clean AlN(10-10) slab, etch step *NH2 + *NH → *N + NH3(g) (NH3 forming from NH2 and a neighbouring NH; once the site has reacted with 3 HF), 0.93 nm² surface cell by HSE06-D3(BJ)//r2SCAN+rVV10 (remark: not checked against measurements; other bonds change too; the initial surface may have a lower form) => ΔE of reaction to fully separated products, at the best site located 2.83 eV
bare, unpassivated (101) surface of the anatase polymorph of TiO2, surface O atom (bonded to 2 Ti, and to Si of the adsorbate; level with the adsorbate-free surface's top heavy atom) beside reacted SiMe3Cl (split into C3H9Si (on O) and Cl (on Ti)), at a coverage of 0.86/nm² by r2SCAN on r2SCAN+rVV10 geometries (remark: other products may be lower) => net Bader charge of the oxygen atom in the ground state -1.41 e, net Bader charge of the core-ionized oxygen atom, core-hole charge included -0.86 e
amorphous HfSiO4, reaction Hf-O + H2 → Hf-H + H-O of one molecule with one Hf-O bond, at one 2.1 Å bond picked for a low transition state, with the attacked Hf bonded to 5 O, and the leaving O to 3 Hf at angles of 97° and 108° to the bond by PBE0-D3(BJ) on r2SCAN+rVV10 geometries (remark: a learned potential made the glass) => calculated HOMO–LUMO gap at Γ of the initial molecule-free cell 6.72 eV, calculated Γ-point band gap of the supercell in the pre-reaction complex 6.74 eV
one Ir atom on a free-standing GaSe monolayer missing one Se atom from its upper face by rev-vdW-DF2 on r2SCAN+rVV10 geometries (remark: the same calculation in r2SCAN+rVV10 missed its lab check) => binding energy at the most stable site, relative to the free atom (positive = bound) 7.75 eV, ETS − E_free atom for penetration through the sheet -2.10 eV, energy of the most strongly bound site measured from the adatom state on the pristine sheet -5.87 eV, saddle-point energy for permeation through the sheet, relative to an adatom on the pristine sheet -0.23 eV
bond scission in SiH4* giving SiH3* + H* on Si-terminated tetragonal MoSi2(112) after adsorption of an additional 16.9 Si atoms nm⁻², surface cell area 1.24 nm² by r2SCAN+rVV10//rev-vdW-DF2 (remark: the same calculation in rev-vdW-DF2 missed its lab check on clean surfaces' barriers; the layer has a lower arrangement that the search missed; the surface itself rearranges; counts from the reactant's rearranged layer) => transition-state energy relative to the gas-phase reactant 0.16 eV
tetragonal lead(II) titanate, P atom occupying a Ti lattice site (P_Ti), growth conditions chosen to minimise the dopant's formation energy, chemical potentials of -2.64 eV (P) and -4.66 eV (Ti) referenced to the elements by r2SCAN with HSE06 band edges (remark: not checked against measurements) => defect formation energy at the valence band maximum (q = +1) 0.26 eV, defect formation energy at the valence band maximum (q = -1) 5.81 eV, formation energy ΔEf with the Fermi level at the center of the bandgap 1.79 eV
interfacial Ta in the Cu(111)/N-TaN(0001) coincidence interface (N-terminated TaN, WC structure type), 1 solute per 0.66 nm², 4:3 surface unit cell match, twist angle 30°, TaN strain -0.6% and -0.6% by RPBE (remark: the same calculation in r2SCAN missed its lab check; an idealized interface, with no sites tried inside the TaN; the two sides sheared, so it depends on the coverage; the fracture surfaces are metastable) => Rice-Wang change in work of separation per solute atom, solute on the TaN fracture surface (negative if embrittling) 0.25 eV
tetragonal tungsten silicide (WSi2) (space group I4/mmm), slip along [100] on the (001) plane, interlayer distance across the slip plane: 1.32 Å by PBEsol on r2SCAN geometries (remark: not checked against measurements) => γ_usf with in-plane atomic positions held fixed and relaxation along the plane normal 3389 mJ/m²
gaseous CaBr, name: calcium monobromide by binary-encounter-Bethe (BEB) theory on Hartree-Fock orbitals with an ωB97M-V threshold (remark: not checked against measurements) => total electron ionization cross section at 50 eV 9.45 Å², total electron ionization cross section at 70 eV 8.84 Å², total electron ionization cross section at 100 eV 7.79 Å², total electron ionization cross section at 200 eV 5.40 Å², total electron ionization cross section at 500 eV 2.87 Å², total electron ionization cross section at 1000 eV 1.67 Å²
amorphous SiO2 surface with an OH density of 4.1 nm⁻², reaction OH* + CF3COOH → O2CCF3* + H2O (surface group's replacement), 1.45 nm² surface cell by r2SCAN+rVV10 (remark: not checked against measurements; one patch of a glass that a learned potential made) => E_ads before reaction (negative = bound) -1.03 eV, reaction energy from separated reactants to separated products 0.07 eV, ΔE_rxn from the separated reactants to the separated products, at the most favourable site found -0.07 eV, reaction energy from separated reactants to adsorbed products, before desorption -0.48 eV, ΔE_des of the gaseous product 0.56 eV
TiN(100) (clean surface), WCl5 adsorbed on a full inhibitor layer of butanethiol (bound by BuSH → C4H9S* + ½ H2; 5.6 per nm²), less one molecule per cell,, 1.78 nm² supercell by transition-state theory on r2SCAN+rVV10 (remark: not checked against measurements; its electronic state is in doubt; the reference layer relaxed to a lower form; with estimated vibrations) => kB T² d ln k_des/dT for molecular desorption at 400 °C 0.63 eV, log10 of the desorption prefactor of the molecularly adsorbed species in s⁻¹ at 400 °C 17.0, log10 of the rate coefficient for molecular desorption in s⁻¹ at 250 °C 10.9, log10 of the rate coefficient for molecular desorption in s⁻¹ at 400 °C 12.3, log10 of the rate coefficient for molecular desorption in s⁻¹ at 550 °C 13.1
HfO2 (space group Pca21), C on O's site next to Mg on Hf's site, in its lowest form at each charge by DD-r2SCAN (remark: not checked against measurements) => relaxation volume ΔV_rel of the +1 charge state, Fermi energy at the valence band edge 1.3 Å3, relaxation volume in charge state +1 with the Fermi level at the conduction band minimum 3.1 Å3
gas-phase reaction AgEt → AgH + C2H4 by ωB97M-V//PBE0-D3(BJ) (remark: not checked against measurements) => one-step activation enthalpy at 298 K 210.8 kJ mol⁻¹, single-step barrier height in Gibbs free energy at 298 K and 1 bar 213 kJ mol⁻¹, single-step barrier height in Gibbs free energy at 500 K and 1 bar 214 kJ mol⁻¹, single-step barrier height in Gibbs free energy at 700 K and 1 bar 215 kJ mol⁻¹
bare Cu(111), In atom (bonded to 3 C, and to 3 Cu of the surface) of intact adsorbed InMe3, coverage 1.14 per nm² by r2SCAN on r2SCAN+rVV10 geometries (remark: at best metastable, as a reacted form is lower) => net Bader charge of the indium atom in the ground state 1.05 e, net Bader charge of the core-ionized indium atom, core-hole charge included 1.22 e, gain in QTAIM electron population of the adsorbate due to the core hole (exaggerates the charge transfer) 0.70
gas-phase dissociative ionization e⁻ + Mo(cod)(CO) → Mo(cod)⁺ + CO + 2 e⁻, cod: 1,5-cyclooctadiene by r2SCAN-D4//ωB97X-D3(BJ) (remark: not checked against measurements; a ground state's spin is unsure) => thermodynamic threshold energy at 0 K 7.94 eV
amorphous indium-zinc oxide (5:1 In:Zn), O atom (bonded to 4 In at 2.10 to 2.26 Å), non-defective cell, melt-quench realization 2 by r2SCAN (remark: such values missed their lab check; a learned potential made the glass; the sign means little, as η is near 1) => ¹⁷O quadrupolar coupling constant C_Q 2.05 MHz, electric-field-gradient (EFG) asymmetry η 0.96